Computed values

Compound, Space group, Case, Theory, Remark, Work function [eV]
Ag1 Bi2 Pt1, P-3m1, "(10-10)-oriented surface, 11.5 Å thick", HSE12, -, 4.16
Ni3 Rh1 Se8, P-3m1, "atomically thin sheet, 2-layer slab", LDA, -, 5.52
Mo1 Ta1, I4/mmm, "(110)-oriented surface, 14.4 Å thick", HSE06, -, 4.00
N5 Nb3 Ti2, C2/m, "(010)-oriented surface, 6.5 Å thick", HSEsol, -, 2.59
O6 Ru2 Zn1, P4_2/mnm, "(001)-oriented surface, 9.1 Å thick", HSE06, -, 5.74
As3 In4 P1, R-3m, "(11-20)-oriented surface, 5.9 Å thick", LDA, -, 4.78
S2 Sb1 Te3 Y6, C2/m, "(010)-oriented surface, 18.5 Å thick", PBEsol, -, 2.93
Fe1 Pt3 V2, -, "(010)-cut slab, ~11 Å thick ({110} of the parent tetragonal lattice), outermost Pt replaced by Ni", PBEsol, doubtful, 4.21
Sc2FeIn, P4/mmm, "(110) surface, 9.0 Å film", PBEsol, doubtful, 4.04
LuSn2, Cmcm, "(001) surface, 8.5 Å film", r²SCAN, -, 4.02
Au2 Mg8 Pd1, Immm, "(001)-oriented surface, 12.5 Å thick", LDA, -, 3.50
Ba1 Mg2 Si2, I4/mmm, "(100)-oriented surface, 9.2 Å thick", vdW-DF-cx, -, 2.52
Co2 Sb3, R-3c, "(10-11)-oriented surface, 5.2 Å thick", HSE06, -, 4.59
SnTe5, -, "(100) film, about 11 Å thick", PBEsol+SOC, -, 4.97
Ga1 Mg1 Sc1, P6_3/mmc, "(10-10)-oriented surface, 4.1 Å thick", r²SCAN, -, 3.42
HfWSi, -, "(100) film, about 10 Å thick, with Ta for the outermost Hf", r²SCAN, -, 3.57
Co1 Ga1 Y1, P-62m, "(10-10)-oriented surface, 11.9 Å thick", PBEsol, -, 3.13
Rh5 V4, -, "(100)-cut slab, approximately 8 Å thick, {110} in cubic notation", rev-vdW-DF2, -, 4.59
Cu2 Sc2 Sn1, Cmmm, "(110)-oriented surface, 11.8 Å thick", HSE06, -, 3.32
TaV2W3, P4/mmm, "(110) surface, 8.8 Å film", PBEsol, -, 4.83
NaCl-type NpSb, -, "(001)-oriented surface, 9.2 Å thick", PBEsol+D3(BJ)-ATM, -, 3.88
B4 Fe1 Hf1, Cmmm, "(010)-oriented surface, 9.0 Å thick", r²SCAN, -, 4.71
In1 Nb1 Ta1, I4mm, "(100)-oriented surface, 3.5 Å thick", PBEsol, -, 3.77
Fe1 Sc2 Si2, C2/m, "(010)-oriented surface, 5.9 Å thick", HSE06, doubtful, 4.05